Computed values

According to transition-state theory on HSE06-D3(BJ)//r2SCAN+rVV10, the reaction SnCl2(g) + H* → SnHCl2* (insertion in a surface bond) at a surface Si atom on hydrogen-covered (110) surface of silicon (lateral cell size 1.25 nm²) (remark: not checked against measurements) has a base-10 logarithm of the forward reaction rate (s⁻¹ per vacant site) for the gaseous reactant at 1 Torr and 400 °C of -6.0, a base-10 logarithm of the forward reaction rate (s⁻¹ per vacant site) for the gaseous reactant at 1 Torr and 600 °C of -4.3, a base-10 logarithm of the forward reaction rate (s⁻¹ per vacant site) for the gaseous reactant at 1 Torr and 800 °C of -3.1, a base-10 logarithm of the forward reaction rate (s⁻¹ per vacant site) for the gaseous reactant at 1 Torr and 1000 °C of -2.3, a base-10 log of the elementary-step rate constant, in s⁻¹, from the adsorbed initial state at 400 °C of 0.2 and a base-10 log of the elementary-step rate constant, in s⁻¹, from the adsorbed initial state at 600 °C of 3.0.
At the transition-state theory on HSE06-D3(BJ)//r2SCAN+rVV10 level, the reaction O-SiHCl2* + H2O → O-SiHCl(OH)* + HCl (co-reactant's ligand exchange; following O-H* + SiHCl3 → O-SiHCl2* + HCl; the grafted Si is bonded to one O of the surface) on amorphous SiO2 with 4.1 OH groups per square nanometer (lateral cell area of 1.45 nm²) (remark: r2SCAN+rVV10 missed its lab check on barriers; one patch of a glass that a learned potential made) shows a log₁₀ of the rate of crossing the barrier from the gas, per free site, in s⁻¹, at p = 1 Torr and T = 100 °C of -0.7, a log₁₀ of the rate of crossing the barrier from the gas, per free site, in s⁻¹, at p = 1 Torr and T = 200 °C of -0.4, a log₁₀ of the rate of crossing the barrier from the gas, per free site, in s⁻¹, at p = 1 Torr and T = 300 °C of -0.1, a log₁₀ of the rate of crossing the barrier from the gas, per free site, in s⁻¹, at p = 1 Torr and T = 400 °C of 0.1, a log10[k(100 °C)/s⁻¹], starting from the adsorbed state of 3.1 and a log10[k(200 °C)/s⁻¹], starting from the adsorbed state of 4.8.